DFT results

Calculations on 1L-MoO3/1L-Cu2WS4 with r2SCAN+rVV10 with HSE06 band edges (remark: unreliable, as it has next to no gap; this method failed a lab check: barrier for holes) yield a valence band offset ΔEv (positive if lower in MoO3) of 1.98 eV.

Calculations on 1L-SnS/1L-SnSe with r2SCAN+rVV10 with HSE06 band edges (remark: this method failed a lab check: barrier for holes) yield a valence band offset ΔEv (positive if lower in SnS) of 0.420 eV.

Calculations on 1L-HfS2/1L-PtTe2 with r2SCAN+rVV10 with HSE06 band edges (remark: unreliable, as it has next to no gap; this method failed a lab check: barrier for holes) yield a valence band offset ΔEv (positive if lower in HfS2) of 2.07 eV.

Calculations on 1L-SiH/1L-ZrS2 with r2SCAN+rVV10 with HSE06 band edges (remark: unreliable, as it has next to no gap; this method failed a lab check: barrier for holes) yield a valence band offset ΔEv (positive if lower in SiH) of -1.47 eV.